1. monoclinic hafnium(IV) oxide, point defect Rh_Hf, net magnetization 2 μB (q = +1), 1 μB (q = 0): HSE (remark: the spin is unsure; the host also self-traps holes; such barriers missed their lab check, and real ones can be far lower) classical capture barrier from the configuration-coordinate curves (hole capture at charge 0) 0.01 eV, Marcus capture barrier (hole capture at charge 0) 0.00 eV